{"formula": "Pca2_1 ZrO₂ (011) slab in vacuum (8 cation layers)", "case": "polar along c, each face carrying 3 NH₃ per 38 Å² surface cell", "xc": "LDA on r2SCAN+rVV10 geometries", "remark": "not checked against measurements; it may have no barrier to the lower form; some molecules are loosely bound and turn easily; sensitive to the arrangement of H; only metastable", "vacuum level at the polarization's positive face minus that at its negative face [eV]": -0.70}
{"formula": "a free-standing (100) film of 6 cation layers cut from polar orthorhombic (Pca21) Hf0.5Zr0.5O2", "case": "polar axis c, Hf and Zr in alternate planes, with 1 × (O replaced by NH) on each face per 26 Å² cell", "xc": "r2SCAN on r2SCAN+rVV10 geometries", "remark": "not checked against measurements; sensitive to the arrangement of H", "vacuum level at the polarization's positive face minus that at its negative face [eV]": -0.21}
{"formula": "Pca2_1 HfO₂ (011) slab in vacuum (8 cation layers)", "case": "polar along c, each face carrying 3 HF per 37 Å² surface cell", "xc": "LDA on r2SCAN+rVV10 geometries", "remark": "not checked against measurements; sensitive to the arrangement of H", "vacuum level at the polarization's positive face minus that at its negative face [eV]": -1.49}